Computed values

AuSn4Sb2 [C2/m]; r2SCAN+rVV10; average QTAIM atomic volume of Au 27.1 Å³; average QTAIM atomic volume of Sn 26.8 Å³; average QTAIM atomic volume of Sb 33.0 Å³
W2ZrB4 [No. 71]; r²SCAN; average QTAIM atomic volume of Zr 10.9 Å³; average QTAIM atomic volume of W 13.4 Å³; average QTAIM atomic volume of B 8.5 Å³
C10H2Ag4O8 [P21/c]; r2SCAN+rVV10; average QTAIM atomic volume of Ag 18.2 Å³; average QTAIM atomic volume of H 5.2 Å³; average QTAIM atomic volume of C 7.7 Å³; average QTAIM atomic volume of O 13.8 Å³
Rh3CoTi4 [No. 123]; r²SCAN; average QTAIM atomic volume of Ti 9.7 Å³; average QTAIM atomic volume of Co 16.4 Å³; average QTAIM atomic volume of Rh 20.0 Å³
Ba2H2BrCl [No. 99]; r²SCAN; average QTAIM atomic volume of Ba 26.6 Å³; average QTAIM atomic volume of H 12.3 Å³; average QTAIM atomic volume of Br 36.4 Å³; average QTAIM atomic volume of Cl 32.8 Å³
SnRh2Na2O6 [No. 12]; r²SCAN; average QTAIM atomic volume of Na 8.2 Å³; average QTAIM atomic volume of Rh 12.4 Å³; average QTAIM atomic volume of Sn 10.5 Å³; average QTAIM atomic volume of O 13.7 Å³
Zr2HfSe6 [No. 164]; r2SCAN+rVV10; average QTAIM atomic volume of Hf 13.1 Å³; average QTAIM atomic volume of Zr 13.2 Å³; average QTAIM atomic volume of Se 31.6 Å³
Y2Te5O13 [No. 2]; r2SCAN+rVV10; average QTAIM atomic volume of Y 12.2 Å³; average QTAIM atomic volume of Te 17.8 Å³; average QTAIM atomic volume of O 14.5 Å³